first TS in the Ta-O bond-breaking reaction of HF2⁻(aq) with the Ta2O5 model cluster TaO(OH)2-OTaO(OH)2, 1 further explicit water, etchant at 1 mol/L, a path on which the metal first binds the new group; at this point: Ta-F forms / ωB97M-V/SMD//B3LYP-D4 / Ta-O Wiberg bond order (bond to the leaving group): 0.94 / intrinsic atomic orbital charge on the central Ta: 1.97 e / intrinsic atomic orbital charge on the leaving O: -0.83 e / Ta-F Wiberg bond order (forming bond): 0.03